Q: What does r²SCAN-D4//ωB97X-D3(BJ) give for the gas-phase dissociative ionization e⁻ + Mg(SiMe3)Cl → Mg(SiMe3)⁺ + Cl + 2 e⁻ (remark: not checked against measurements)?
A: The 0 K thermochemical threshold energy is 10.70 eV.

Q: What does CCSD(T)//ωB97X-D3(BJ) give for the gas-phase ion-pair formation e⁻ + Ge(iPr)Cl3 → Ge(iPr)Cl2⁺ + Cl⁻ + e⁻ (remark: not checked against measurements)?
A: The 0 K thermochemical threshold energy is 7.98 eV.

Q: What does B2GP-PLYP-D3(BJ)//ωB97X-D3(BJ) give for the gas-phase dissociative electron attachment e⁻ + WCl5(OSiMe3) → WCl4(OSiMe3) + Cl⁻ (remark: not checked against measurements)?
A: The 0 K thermochemical threshold energy is -1.10 eV.

Q: What does r²SCAN-D4//ωB97X-D3(BJ) give for the gas-phase dissociative ionization e⁻ + Pt(MeCp)Me2(NH2) → Pt(MeCp)Me2 + NH2⁺ + 2 e⁻ (remark: not checked against measurements)?
A: The 0 K thermochemical threshold energy is 13.13 eV.

Q: What does r²SCAN-D4//ωB97X-D3(BJ) give for the gas-phase dissociative ionization e⁻ + Te(OH)(OtBu) → Te(OtBu)⁺ + OH + 2 e⁻ (remark: not checked against measurements)?
A: The 0 K thermochemical threshold energy is 10.57 eV.

Task: estimate the CCSD(T)//ωB97X-D3(BJ) result for the gas-phase dissociative ionization e⁻ + SiF2(NHtBu) → SiF2⁺ + NHtBu + 2 e⁻ (remark: not checked against measurements).
Answer: 0 K thermochemical threshold energy 13.09 eV

Task: estimate the r²SCAN-D4//ωB97X-D3(BJ) result for the gas-phase dissociative electron attachment e⁻ + MnCp(C2H4)(CO)2 → Mn(C2H4)(CO)2 + Cp⁻ (remark: not checked against measurements; the double hybrid and the other functionals disagree).
Answer: 0 K thermochemical threshold energy 2.06 eV